Q: What does r2SCAN+rVV10 give for the band of the Si-H stretch of SiH bonded to two Cl and Ge (one mode per cell) at the reacting site after the step SiH2Cl2(g) → SiHCl2* + H* (at the two atoms of one dimer (bare Ge and bare Ge)) on clean Si(001)-2×1 (2.4 nm² cell) (remark: the product may have lower forms)?
A: The harm. freq. is 2207 1/cm, the 0→1 transition wavenumber (Morse oscillator estimate) is 2125 1/cm and the harmonic frequency of the deuterated isotopologue (D replacing H) is 1588 1/cm.